{"compound": "Br1 I2 Na3", "space_group": "Immm", "system": "(010) face, 9.4 Å slab", "method": "HSE06", "theoretical minimum direct band gap [eV]": 4.557}
{"compound": "Ag1 O4 V1 Zn1", "system": "(100) film, ~8 Å thick, outermost O replaced by S", "method": "HISS", "theoretical minimum direct band gap [eV]": 3.205}